Calculated properties

RPBE gives the (110) surface of zinc-blende GaBi in F-43m (13.4 Å film) (remark: doubtful: it includes the strain energy of another functional's geometry) a specific surface energy of 0.2 J/m^2.

PBEsol predicts that the (110) surface plane of Pb₂SeTe in Pmc2₁ (9.5 Å slab) (remark: doubtful) has a specific surface energy of 0.2 J/m^2.